Calculated properties

Compound, System, Functional, Remark, "Mean initial-state Zn 1s binding-energy shift (of the 22 bonded to 4 O, relative to the mean of all) [eV]", "Mean initial-state Zn 1s binding-energy shift (of the 6 bonded to 5 O, relative to the mean of all) [eV]"
amorphous In-Ga-Zn oxide (In:Ga:Zn = 2:1:2), "28 Zn atoms, defect-free, quenched sample 2", r²SCAN, not checked against measurements; a learned potential made the glass, 0.05, -0.17